Computed values

crystal	space group	case	theory	remark	excess thermal resistivity at 300 K [m K/kW]
β-Si₃N₄	P6₃/m	point defect B_Si, defect charge -1, conc. 1E20 cm-3, w/o free-carrier scattering, directional avg.	r2SCAN + T-matrix and Boltzmann transport	this method missed its lab check on dopants that give free carriers; the defect's scattering is probably a little low; this method makes the pure crystal's conductivity far too high	0.99